Simulation summary

We ran r²SCAN on NpSb (Fm-3m) and found that its density of states N(E) averaged over approximately E_F ± 0.2 eV is 2.313 states/eV per atom, its avg. Fermi velocity v_F is 0.756 10⁵ m/s, its near-E_F spin polarization is 96.20 % and its largest atomic spin magnetic moment is 3.738 Bohr magnetons. In experiments on NpSb (Fm-3m), the ordered moment is 2.5 μB (for Np, 4.2 K).